formula	case	method	remark	result
Si(111) with all top-layer Si atoms singly H-terminated	reaction Si-H* + InMe3 → Si-InMe2* + CH4 (ligand exchange on a hydrogen-ended surface), computational cell spanning 1.15 nm^2	HSE06-D3(BJ)//r2SCAN+rVV10 with a CCSD(T) cluster correction	not checked against measurements	intrinsic activation energy (adsorbed state to transition state) 1.38 eV; transition-state energy relative to the separated reactants 0.86 eV; reverse barrier from the adsorbed products 2.32 eV; effective activation barrier E_eff (maximum height of any state above any preceding state, desorption included) 1.38 eV
clean Mo(110)	reaction Hf(NEtMe)4 → Hf(NEtMe)3* + NEtMe* (Hf(NEtMe)4 = tetrakis(ethylmethylamido)hafnium), 1.12 nm² periodic slab model	optB88-vdW//r2SCAN+rVV10	r2SCAN+rVV10 missed its lab check on barriers; an unconfirmed saddle; crowded by its periodic images	barrier height measured from the adsorbed state 0.60 eV; transition-state energy relative to the separated reactants -2.62 eV
a-Ta₂O₅ slab with 4.7 surface OH per nm²	reaction O-H* + hexyne → O-(hexyne·H)* (hexyne = 3-hexyne), 1.27 nm² periodic slab model	r2SCAN+rVV10	this method missed its lab check on barriers; a lower path may exist; one patch of a glass that a learned potential made; the saddle may be that of another motion; the slab has a lower form	barrier height measured from the adsorbed state 1.48 eV; transition-state energy relative to the separated reactants 0.49 eV
Si₀.₅Ge₀.₅(100)(2×1) with one H per dimer atom	etch step H2O2(g) → H2O (near the surface, with no covalent bond to it) + O (on the site's own Si and its neighbour Ge), with the surface's Si-Ge (the named bond) parted (the first reaction of H2O2 near the Si-Ge dimer bond of (*Ge)(*GeH)(*Si)SiH), initial first coordination shell of one Si: H, Si, Ge and Ge at 1.49, 2.36, 2.40 and 2.45 Å respectively, in-plane cell area 1.22 nm²	RPBE//r2SCAN+rVV10	r2SCAN+rVV10 missed its lab check on barriers; another bond may react more easily; one random arrangement of the alloy	barrier height measured from the adsorbed state 0.68 eV; transition-state energy relative to the separated reactants 0.78 eV; backward reaction barrier 4.73 eV; max_(i<j) (E_j − E_i) along the reaction path 0.78 eV
bare Ge(100) with tilted surface dimers in a p(2×2) arrangement	etch step CF4(g) → CF3 (on 1 Ge) + F (on 1 Ge) (CF4 breaking its C-F bond), in-plane supercell area: 1.28 nm2	HSE06-D3(BJ)//r2SCAN+rVV10	not checked against measurements	barrier height measured from the adsorbed state 2.06 eV; transition-state energy relative to the separated reactants 1.90 eV; backward reaction barrier 3.13 eV; max_(i<j) (E_j − E_i) along the reaction path 2.06 eV
otherwise H-covered 4H-SiC(0001) with bilayer steps	reaction SiH2Cl* + H* → SiH2* + HCl(g) (elimination from an adsorbed fragment; the group's Cl leaves with the other site's H, and its Si atom bonds to that site) at an atom of a step's edge and a top atom bonded to it (C-SiH2Cl and Si-H), 2.62 nm² cell	HSE06-D3(BJ)//r2SCAN+rVV10	not checked against measurements	activation barrier from the start of the path 2.88 eV; reverse barrier from the adsorbed products 0.38 eV
a-Al₂O₃ slab with 7.2 surface OH per nm²	reaction SiH2Cl2 → SiH2Cl* + Cl*, 1.11 nm² periodic slab model	r2SCAN+rVV10	this method missed its lab check on barriers; includes a surface proton's move; one patch of a glass that a learned potential made; other bonds change too; the slab has a lower form	barrier height measured from the adsorbed state 0.51 eV
clean W(110)	reaction Ru(EtCp)2 → Ru(EtCp)* + EtCp* (Ru(EtCp)2 = bis(ethylcyclopentadienyl)ruthenium), 1.13 nm² periodic slab model	optB88-vdW//r2SCAN+rVV10	r2SCAN+rVV10 missed its lab check on barriers; a higher saddle may lie on the way; crowded by its periodic images; the adsorbed molecule has a nearly broken bond	barrier height measured from the adsorbed state 0.78 eV
amorphous SiO₂ with Si-bound CH₃ groups at an areal density of 4.1 nm⁻²	reaction MoOCl4 → MoOCl3* + Cl* (opening one of the surface's Si-O bonds), 1.45 nm² periodic slab model	ωB97M-V//r2SCAN+rVV10	r2SCAN+rVV10 missed its lab check on barriers; a higher saddle may lie on the way; may include the release of crowding strain; one patch of a glass that a learned potential made; the slab may have a lower form	barrier height measured from the adsorbed state 1.31 eV; transition-state energy relative to the separated reactants 0.64 eV
a-HfO₂ slab with 6.7 surface OH per nm²	reaction O-H* + SiMe3Cl → O-SiMe3* + HCl (SiMe3Cl = chlorotrimethylsilane), 1.19 nm² periodic slab model	r2SCAN+rVV10	this method missed its lab check on barriers; a lower path may exist; one patch of a glass that a learned potential made	barrier height measured from the adsorbed state 0.93 eV; transition-state energy relative to the separated reactants 0.07 eV
clean GaAs(001)-c(4×4)β	reaction 2 As (top layer) → As2(g) + a dimer vacancy (desorption of a group V dimer) at the two atoms of one dimer (bare As and bare As), the dimer is the middle one of its block, 1.28 nm² cell	RPBE//r2SCAN+rVV10	not checked against measurements; for the first to leave a perfect terrace; no saddle was found	activation energy 3.61 eV
clean Cu(111)	reaction InMe3 → InMe2* + Me* (dissociative adsorption), 0.88 nm² simulation cell	r2SCAN+rVV10	this method missed its lab check on barriers; no saddle was found	activation barrier from the start of the path 0.00 eV
Ru(0001) with its terrace covered by 1.0 F per nm²	etch step *RuOF + *F → RuOF2(g) (the Ru is an adatom, and takes F from the terrace), in-plane supercell area: 1.01 nm2	rev-vdW-DF2//r2SCAN+rVV10	not checked against measurements; its electronic state is in doubt	activation energy 0.42 eV
amorphous Si2N2O	reaction Si-O + NH3 → Si-NH2 + H-O of one molecule with one Si-O bond, mean over 3 typical bonds	rev-vdW-DF2 on r2SCAN+rVV10 geometries	barely checked against measurements; a learned potential made the glass; probably about 0.2 eV too low, to judge by coupled cluster on molecules; at some sites the attacked bond doesn't fully break; includes the molecule's move from another atom, where it may react more easily; at some sites a higher saddle may lie on the way	energy barrier relative to the most stable pre-reaction complex at the bond 2.81 eV
TiN(111), with a full layer of O in the places of the next N, and H on one O in three	reaction O-H* + HfCp2Me2 → O-Hf(C5H5)2Me* + CH4 (HfCp2Me2 = bis(cyclopentadienyl)dimethylhafnium), 0.93 nm² cell	r2SCAN+rVV10	this method missed its lab check on barriers; a higher saddle may lie on the way	barrier height measured from the adsorbed state 0.81 eV; transition-state energy relative to the separated reactants -0.21 eV
amorphous MoO3 with 4.1 OH per nm² (a model of molybdenum's native oxide)	reaction O-H* + HfCp2Cl2 → O-Hf(C5H5)2Cl* + HCl (HfCp2Cl2 = dichlorobis(cyclopentadienyl)hafnium), 1.46 nm² cell	rev-vdW-DF2//r2SCAN+rVV10	r2SCAN+rVV10 missed its lab check on barriers; from a constrained structure, not a true saddle; one patch of a glass that a learned potential made	barrier height measured from the adsorbed state -0.07 eV; transition-state energy relative to the separated reactants -0.93 eV
amorphous Si3N4 with 4.3 NH2 and 4.3 NH per nm²	reaction C2H2N3* + H* → triazole at a full inhibitor layer of 1,2,4-triazole (bound by triazole + NH2* → C2H2N3* + NH3; 3.4 per nm²), 1.16 nm² cell	r2SCAN+rVV10	this method missed its lab check on layers' densities and losses; a higher saddle may lie on the way; its edge-sharing tetrahedra may be unusually reactive; one patch of a glass that a learned potential made; the slab has a lower form	activation barrier 1.73 eV
clean Co(0001)	reaction C6H6N* + H2O → aniline + OH* at a full inhibitor layer of aniline (bound by aniline → C6H6N* + ½ H2; 2.0 per nm²), 1.47 nm² periodic slab model	rev-vdW-DF2//r2SCAN+rVV10	r2SCAN+rVV10 missed its lab check on layers' densities and losses; an unconfirmed saddle; includes a rearrangement of the surface; the reference surface isn't in its lowest form; the saddle covers only part of the step; the top comes before the co-reactant splits	barrier height measured from the adsorbed state 0.06 eV
amorphous SiOCN with 11% H (modelled as Si40O40N18C10H14)	reaction Si-N + HCl → Si-Cl + H-N of one molecule with one Si-N bond, at the bond with the lowest transition state found	rev-vdW-DF2 on r2SCAN+rVV10 geometries	barely checked against measurements; the glass is a bond-switching model; probably about 0.2 eV too low, to judge by coupled cluster on molecules; the attacked bond doesn't fully break	energy barrier relative to the most stable pre-reaction complex at the bond 0.09 eV
unpassivated clean GaN(101̄0) surface	reaction In(CH3)3(g) → In(CH3)2* + CH3* (dissociative adsorption; In(CH3)2 goes to the N atom and CH3 to the Ga atom) at two bonded surface atoms (bare Ga and bare N), 1.32 nm² simulation cell	r2SCAN+rVV10	this method missed its lab check on barriers; no saddle was found; the barrier from the intact adsorbed state is unknown	activation barrier from the start of the path 0.00 eV
AlN(101̄0) with NH₂ and H coadsorbed on all surface Al and N sites, respectively (one per site)	reaction N-AlMe(OiPr)* + N → N-Al(OiPr)(CH2)* + NH (hydrogen abstraction by a radical; following N-H* + AlMe2(OiPr) → N-AlMe(OiPr)* + CH4; the grafted Al is bonded to one N and one NH2 of the surface), computational cell spanning 0.93 nm^2	rev-vdW-DF2//r2SCAN+rVV10	not checked against measurements	intrinsic activation energy (adsorbed state to transition state) 0.72 eV; transition-state energy relative to the separated reactants 0.47 eV; reverse barrier from the adsorbed products 0.01 eV; effective activation barrier E_eff (maximum height of any state above any preceding state, desorption included) 0.92 eV
native copper oxide modeled as Cu₂O(100) with 5.6 bridging OH nm⁻²	reaction O-H* + Ta(NMe2)5 → O-Ta(NMe2)4* + HNMe2 (Ta(NMe2)5 = pentakis(dimethylamido)tantalum), 1.43 nm² periodic slab model	r2SCAN+rVV10	this method missed its lab check on barriers	barrier height measured from the adsorbed state 0.26 eV; transition-state energy relative to the separated reactants -0.97 eV
hydrogenated amorphous silicon, with 10% H (modelled as H12Si108)	reaction Si-H + H2 → Si-H + H2 of one molecule with one Si-H bond, at one 1.5 Å bond picked as typical, with the attacked Si bonded to H at 1.50, Si at 2.38, Si at 2.39 and Si at 2.41 Å, and the leaving H to 1 Si	rev-vdW-DF2 on r2SCAN+rVV10 geometries	barely checked against measurements; a learned potential made the glass; other bonds change too; probably about 0.2 eV too low, to judge by coupled cluster on molecules	energy barrier relative to the most stable pre-reaction complex at the bond 2.23 eV
amorphous InGaZnO₄ with an areal OH density of 6.9 groups/nm²	reaction O-H* + O-SiH(NMe2)2* → (O)2SiH(NMe2)* + HNMe2 (later ligand exchange; following O-H* + SiH(NMe2)3 → O-SiH(NMe2)2* + HNMe2; the grafted Si is bonded to one O of the surface), 1.16 nm² simulation cell	r2SCAN+rVV10	this method missed its lab check on barriers; may be largely strain; one patch of a glass that a learned potential made	activation energy 1.29 eV; reverse barrier from the adsorbed products 0.71 eV; ΔE‡_overall, largest rise from any state to a subsequent one, desorption step included 1.29 eV